When the aqueous half-reaction [Fe(H3SiO4)(H2O)5]²⁺ + e⁻ ⇌ [Fe(H3SiO4)(H2O)5]⁺ (ligand, in any protonation state: silicate) is calculated with PBE0-D3(BJ)/SMD//B3LYP-D4 with 12 explicit outer waters (remark: the method's mean absolute error on like measurements is 0.19 V), the standard reduction potential E° versus the standard hydrogen electrode is 0.59 V.
When F_i defect in amorphous Ga-Zn oxide, cation ratio Ga:Zn = 2:1 (at a site where it rests at charge -1 as a fluoride ion, with F bonded to Zn at 2.04 Å, Zn at 2.09 Å, Zn at 2.27 Å, Zn at 2.39 Å, Fermi level at the conduction band minimum, against ½F2) is calculated with HSE06 (relaxed in HSE06) (remark: a learned potential made the glass; not checked against measurements; one site in one model), the charged-state formation energy (q = -1) is -3.78 eV.
We ran HSE06 on r2SCAN geometries on an O atom (bonded to 2 In and 2 Zn; to 3 In and 1 Zn without the defect; 3.35 Å from the defect) at an O vacancy holding one H (charge +1; as H on metal; the missing O was bonded to 3 In and 1 Zn; nearest metals Zn at 1.6 Å, In at 2.1 Å, In at 2.6 Å, Zn at 3.0 Å and In at 3.0 Å) in amorphous multicomponent oxide with In, Ga and Zn cations in a mole ratio of 5:1:3 (remark: such values missed their lab check; a learned potential made the glass) and found that its ¹⁷O C_Q is 5.00 MHz.
When MoOCl4 adsorbed on a full inhibitor layer of (dimethylamino)trimethylsilane (bound by SiMe3(NMe2) → SiC5H14N* + ½ H2; 2.0 per nm²) on bare W(110) (1.48 nm² cell, gas at 10 Pa) is calculated with transition-state theory on optB88-vdW//r2SCAN+rVV10 (remark: not checked against measurements; the inhibitors move aside, over an unknown barrier; with estimated vibrations), the lg θ_eq for molecular adsorption at 400 °C, with no reactions considered is 0.0.
We ran LDA on an R-stacked bilayer of trigonal prismatic WS₂ with the top-layer anions directly above the bottom-layer metal atoms (1 GPa out-of-plane compression, bottom-to-top site notation, anions capitalized) (remark: not checked against measurements) and found that its VBM relative to the vacuum level above is -5.449 eV and its E_CBM − E_vac (top side) is -4.204 eV.
When a Ga atom (bonded to 5 O at 1.91 to 2.12 Å; 1.0 Å into the amorphous In3GaZn2O8 from the interface) in a stack of amorphous Al₂O₃ film on amorphous In₃GaZn₂O₈ is calculated with HSE06 (remark: one small model of the interface), the net charge on Ga from ground-state IAO population analysis is 1.07 e.
When an In atom (neighbours O at 2.07, 2.10, 2.11, 2.14 and 2.23 Å; nearest metal Ga at 2.93 Å; 2.28 Å from the defect) at an O vacancy (charge +1; the missing O was bonded to 3 In; nearest metals In at 2.1 Å, In at 2.2 Å, In at 2.3 Å, Zn at 2.9 Å and Ga at 3.4 Å) in melt-quenched amorphous InGaZnO₄ (quench rate 3 K/ps) is calculated with LAK on r2SCAN geometries (remark: not checked against measurements; a learned potential made the glass; the isotropic part lacks core polarization; this form is never the stable one in HSE06), the ¹¹⁵In isotropic hyperfine coupling constant is 167 MHz, the ¹¹⁵In A-tensor principal value (smallest by absolute value) is 154 MHz, the A_mid(¹¹⁵In) (hyperfine principal value of intermediate magnitude) is 156 MHz and the A_max(¹¹⁵In) (hyperfine principal value of largest magnitude) is 193 MHz.
We ran harmonic transition-state theory on r2SCAN+rVV10//rev-vdW-DF2 on the reaction cyclo[C(C(C)(CH2))CHCHCCHCH]* + O* → cyclo[C(C(C)(CH))CHCHCCHCH]* + OH* on Ru(10-11) (remark: the same calculation in rev-vdW-DF2 missed its lab check on barriers) and found that its log10(k_f/s⁻¹) at 200 °C, per site at unit coverages is -3.7, its log10(k_f/s⁻¹) at 300 °C, per site at unit coverages is -0.7, its log10(k_f/s⁻¹) at 400 °C, per site at unit coverages is 1.5 and its log10(k_rev/s⁻¹) at 300 °C, per site at unit coverages is 3.1.
We ran HSE06 on the V(Zn)–Li(Zn) pair in zinc monoxide (charge -2, spin 1/2, about C1 symmetry, nucleus: O with 3 Zn at 1.93 to 1.94 Å and 1 Li at 1.96 Å, 2.95 Å from the atom with the most spin) and found that its N_p↑ − N_p↓ in the atom's PAW sphere is 0.023 electrons.
When polar orthorhombic (Pca21) ZrO2 with Ti on 6.25% of the cation sites (clamped to the polar phase's (001) plane at 0% biaxial strain, in its own lowest orientation, one quasi-random Zr30Ti2O64 cell) is calculated with r²SCAN (remark: not checked against measurements), the relative energy (polar Pca2_1 film = 0) is 0.0 meV per formula unit.
When melt-quenched SiO₂ thin film on bcc Mo(111) (39 atoms/nm² layer, averaged over 2 samples, 155 Å² surface cell) is calculated with r2SCAN + Boltzmann transport (remark: this method missed its lab check; a learned potential made the layer), the drift-momentum loss fraction 1 − p on electron scattering (specular = 0) is 0.875 and the slope of film resistivity versus inverse thickness per surface, thick-film limit is 10.11 μΩ cm nm.
When gaseous WO2 is calculated with PBE0-D3(BJ), the dipole moment is 3.60 D, the HOMO eigenvalue is -6.95 eV, the calculated frontier orbital energy gap is 3.68 eV, the zero-point energy (ZPE) is 14.7 kJ mol⁻¹, the molar entropy under standard conditions of pressure, 298 K is 273 J/(mol K) and the harmonic IR peak position of the most intense band is 1029 cm⁻¹.